First-principles data

Task: estimate the DFT (LDA) result for w-Zn0.67Mg0.33O containing uncompensated V_O at 4.17% of the O sites (single-domain, fully relaxed Zn32Mg16O46 supercell, one special quasi-random structure) (remark: not checked against measurements).
Answer: stiffness matrix element C11 206 GPa, stiffness matrix element C12 119 GPa, stiffness matrix element C13 104 GPa, stiffness matrix element C33 185 GPa and stiffness matrix element C44 44 GPa

Q: What does r2SCAN+rVV10//rev-vdW-DF2 give for the decomposition of surface-bound SiH4 to surface-bound SiH3 and H on Mo(110) with 10.7 coadsorbed O atoms per nm² (1.12 nm² of surface per periodic cell) (remark: the same calculation in rev-vdW-DF2 missed its lab check on clean surfaces' barriers; the layer has a lower arrangement that the search missed; it binds differently on the clean surface; the clean surface's value is doubtful)?
A: The transition-state energy relative to that on the clean surface, both referenced to the gas phase is 2.50 eV.

Task: estimate the r2SCAN+rVV10 result for wurtzite AlN containing 33.3 at.% neodymium relative to total cations (fully relaxed, single Al32Nd16N48 SQS) (remark: this method missed its lab check).
Answer: k_t² 6.2 %

Task: estimate the optB88-vdW//rev-vdW-DF2 result for the decomposition of chemisorbed or physisorbed SiClI3 to surface-bound SiI3 and Cl on Co/Si-terminated CoSi(100) (remark: the same calculation in rev-vdW-DF2 missed its lab check).
Answer: saddle-point energy with respect to the gaseous reactant -1.85 eV

Task: estimate the r2SCAN-D4//ωB97X-D3(BJ) result for gas-phase OH⁺ formation via e⁻ + SeO(OH)2 → SeO(OH) + OH⁺ + 2e⁻ (remark: not checked against measurements).
Answer: 0 K thermochemical limit for the reaction 15.74 eV

Q: What does scalar-relativistic r2SCAN give for an isolated pair of neutral H and Ge atoms (lowest electronic state found, spin-unrestricted)?
A: The ⟨S²⟩ at 0.6 Å is 3.75, the ⟨S²⟩ at 0.7 Å is 0.76, the ⟨S²⟩ at 0.8 Å is 0.76, the ⟨S²⟩ at 0.9 Å is 0.76, the ⟨S²⟩ at 1 Å is 0.76 and the ⟨S²⟩ at 1.1 Å is 0.76.

Task: estimate the DFT (r2SCAN) result for an extra F atom in amorphous TiSi (in one cell, at the highest saddle of the easiest endless path, with nearby atoms Ti 2.10, Ti 2.12, Ti 2.19, Si 2.28 Å away) (remark: a learned potential made the glass).
Answer: Bader charge Q_B of fluorine -0.89 e, est. partial vol. of F 11.3 Å^3 and greatest distance moved by a host atom (one of the silicon atoms) 0.80 Å

Q: What does CCSD(T)//ωB97X-D3(BJ) give for gaseous W(N2) (name: (dinitrogen)tungsten) (remark: not checked against measurements; a ground state's spin is unsure)?
A: The EA_adiab is 1.05 eV and the vertical detachment energy (VDE) of the anion is 1.11 eV.

Q: What does CCSD(T)//ωB97X-D3(BJ) give for the gas-phase DEA reaction SbHCl + e⁻ → SbCl⁻ + H (remark: not checked against measurements)?
A: The 0 K thermochemical limit for the reaction is 0.97 eV.

Q: What does LAK on r2SCAN geometries give for an O atom (neighbours Zn at 2.05 Å (which has 4 O), Zn at 2.07 Å (4 O), In at 2.15 Å (4 O), In at 2.17 Å (5 O); 2.92 Å from the defect) at an O vacancy (charge +1; the missing O was bonded to 3 In and 1 Ga; nearest metals In at 2.4 Å, In at 2.4 Å, In at 2.6 Å, Ga at 2.9 Å and Zn at 3.1 Å) in amorphous indium gallium zinc oxide with an atomic ratio of In:Ga:Zn = 1:2:1 (remark: not checked against measurements; a learned potential made the glass; it may ionize in a larger cell; this form is never the stable one in HSE06)?
A: The oxygen-17 isotropic hyperfine coupling (HFC) is -98.0 MHz, the ¹⁷O hyperfine coupling A_xx (smallest-magnitude principal value) is -85.0 MHz, the ¹⁷O hyperfine coupling A_yy (intermediate-magnitude principal value) is -85.0 MHz and the ¹⁷O hyperfine coupling A_zz (largest-magnitude principal value) is -125 MHz.

Task: estimate the scalar-relativistic MP2 result for a two-atom system of uncharged S and Tl in free space (lowest electronic state found, relative to the separated-atom limit) (remark: not checked against measurements; lacks spin-orbit coupling, which matters here).
Answer: interatomic potential energy U(r) at r = 1.6 Å 8.596 eV, interatomic potential energy U(r) at r = 1.8 Å 1.288 eV, interatomic potential energy U(r) at r = 2 Å -1.700 eV and interatomic potential energy U(r) at r = 2.2 Å -2.676 eV

Task: estimate the B2GP-PLYP-D3(BJ)//ωB97X-D3(BJ) result for the gas-phase dissociation MoCl4(NCMe) → MoCl3(NCMe) + Cl (NCMe: acetonitrile) (remark: not checked against measurements).
Answer: bond dissociation energy at 0 K 3.54 eV

Q: What does r2SCAN+rVV10 give for the reaction BuSH → SH* + C4H9* (BuSH = butanethiol) on bare copper(100) (cell footprint 1.01 nm²) (remark: this method missed its lab check on barriers)?
A: The surface reaction barrier starting from the adsorbed state is 0.86 eV and the ΔE_TS (vs. separated reactants) is -0.39 eV.

Task: estimate the rev-vdW-DF2 result for an adlayer of N(CH3)3 on Ni(111) (0.85 nm² cell).
Answer: work function at a coverage of 1.2 per nm² 4.01 eV, mean net charge per adsorbate from Bader analysis, coverage 1.2 per nm² 0.09 e, work function at a coverage of 2.4 per nm² 3.29 eV and mean net charge per adsorbate from Bader analysis, coverage 2.4 per nm² 0.03 e

Task: estimate the rev-vdW-DF2 result for *AlI3 → *AlI2 + *I on Al3Ta(110) (Al-terminated) (remark: this method missed its lab check).
Answer: energy barrier for the surface reaction from the adsorbed initial state 0.33 eV and saddle-point energy with respect to the gaseous reactant -2.33 eV

Task: estimate the LAK on r2SCAN geometries result for Hf-substituted β-Ga2O3 (C2/m, Hf on Ga sites, Hf/(Hf+Ga) = 4.17 at.%, 1.6×10²¹ cm⁻³) (neutral dopant in a periodic supercell, site coordinated by 6 O, undoped r2SCAN lattice parameters, C_s site symmetry, without SOC) (remark: not checked against measurements).
Answer: band velocity at the Fermi surface normalized to the undoped band's (corrected for the dopant array's band folding) 0.99, Fermi-surface spectral weight of the unfolded band 97 %, site-projected band weight on Hf (Fermi surface) 0.8 % and pre-doping band weight on the replaced atom at E_F 2.1 %

Q: What does hybrid DFT (HSE06) give for a C substitutional on Be (C(Be)) in bromellite (BeO) (-4 charge state, C relaxes to an interstitial-like position next to the vacated site)?
A: The 2nd shortest C–O distance, counting neighbors of C and of its unrelaxed position is 2.77 Å, the longitudinal force constant between C and the 2nd nearest of the O atoms neighboring it or its starting site is 3.4 eV/Å², the C–O distance (3rd to 4th nearest O among the neighbors of C and of its initial site) is 2.94 Å and the radial force constant for the 3rd to 4th shortest C–O contacts (counting O atoms neighbouring C or its unrelaxed site) is 0.4 eV/Å².

Task: estimate the RPBE-D3(0) on r2SCAN+rVV10 geometries result for one Cl atom on free-standing monolayer h-BN with a divacancy (remark: barely checked against measurements).
Answer: binding energy at the most stable site (relative to the free atom, positive if bound) 3.76 eV, energy relative to ½ Cl2 (at its deepest site) -2.46 eV and energy relative to an adatom on the pristine sheet (at its deepest site) -3.15 eV

Task: estimate the DFT (r2SCAN) result for interstitial C at the asymmetric 52.2° grain boundary (3 -4 0)/(2 -11 10) (Σ75) in fcc Ir (site ranked 3 of 160 from the most stable by a learned potential, 0.9 solute atoms per nm²).
Answer: shortest C-Ir contact 1.97 Å, Bader charge of the C solute -0.59 e and atomic volume of the C solute (Voronoi) 10.1 Å^3

Task: estimate the CCSD(T)//ωB97X-D3(BJ) result for the removal of one sulfur atom from an isolated MoSCl3 molecule to leave MoCl3 (remark: not checked against measurements; some of this molecule's thresholds have a large triples correction).
Answer: bond dissociation energy at 0 K 4.11 eV

Q: What does rev-vdW-DF2//r2SCAN+rVV10 give for the reaction SiHCl3(g) → SiHCl2* + Cl* (dissociative adsorption) at neighbouring atoms of two dimers in one row (bare Ge and bare Ge) on otherwise H-passivated Si(001)-2×1 surface (cell cross-section 2.36 nm² parallel to the surface) (remark: not checked against measurements)?
A: The ΔE_ads before reaction (negative if bound) is -0.41 eV and the energy of the product relative to the separated reactants is -1.87 eV.

Q: What does optB88-vdW//rev-vdW-DF2 give for the decomposition of chemisorbed or physisorbed Ti(NH3)I to surface-bound Ti(NH3) and I on N/Ti-terminated TiN(100) (remark: this method puts whole depositions too far uphill)?
A: The energy of reaction with all species adsorbed separately is 1.03 eV.

Q: What does r2SCAN + transition-state theory give for interstitial H in amorphous In-Ga-Zn-O with an In:Ga:Zn atomic ratio of 4:2:3 (168-atom supercell, sample 3) (remark: a learned potential made the glass; the activation energy is too high, to judge by measurements; corrected for the glass's own relaxation)?
A: The activation energy of the defect diffusion coefficient, charge +1, 100–400 °C is 1.27 eV and the log10 D_0 (cm²/s), q = +1, 100–400 °C is -1.0.

Q: What does r2SCAN+rVV10 give for O3 adsorbed on bare rutile SnO2(110) (coverage 0.78 per nm², intact)?
A: The E_def(surface) is 0.83 eV, the E_def(adsorbate) is 0.56 eV, the adsorbate-surface interaction energy relative to the deformed fragments is -2.61 eV, the nonlocal dispersion component of E_ads is -0.24 eV, the ΔZPE_ads is 0.06 eV and the highest harmonic wavenumber of the adsorbate is 1092 cm-1.